DFT results

Task: estimate the r2SCAN result for GaAgGeSe4 (I-4) (+2.4% uniaxial strain along [100], other dimensions held).
Answer: strain-induced change in total energy 2.267 meV per atom and tension-positive uniaxial stress 1.169 GPa

Q: What does r2SCAN give for HgZn3S2Se2 (Pm) (+2% uniaxial strain along [100])?
A: The strain-induced change in total energy is 2.871 meV per atom and the tension-positive uniaxial stress is 2.035 GPa.

Q: What does PBEsol give for TiZrHf2O8 (Cmm2) (+2.4% biaxial strain in the (001) plane)?
A: The strain-induced change in total energy is 14.93 meV per atom and the mean in-plane stress σ∥ (positive = tensile) is 8.021 GPa.

Task: estimate the PET-OMAD-S (machine-learned potential) result for zinc blende MgSe (+1% biaxial strain in the (110) plane).
Answer: strain-induced change in total energy 1.040 meV per atom and mean in-plane stress σ∥ (positive = tensile) 0.635 GPa

Q: What does r2SCAN give for Zn4SeS2Te (I-4) (+2% biaxial strain in the (100) plane)?
A: The strain-induced change in total energy is 4.500 meV per atom and the mean in-plane stress σ∥ (positive = tensile) is 1.576 GPa.

Task: estimate the PBEsol result for Mg3BN3 (P4/mmm) (-2% biaxial strain in the (001) plane).
Answer: strain-induced change in total energy 8.063 meV per atom and mean in-plane stress σ∥ (positive = tensile) -6.225 GPa

Q: What does PBEsol give for Cu2SiS3 (Cmc21) (-2% uniaxial strain along [100])?
A: The strain-induced change in total energy is 2.328 meV per atom and the tension-positive uniaxial stress is -2.163 GPa.

Task: estimate the r2SCAN result for HP-Bi2O3 (P31c) (+1.6% biaxial strain in the (0001) plane).
Answer: strain-induced change in total energy 2.765 meV per atom and mean in-plane stress σ∥ (positive = tensile) 1.627 GPa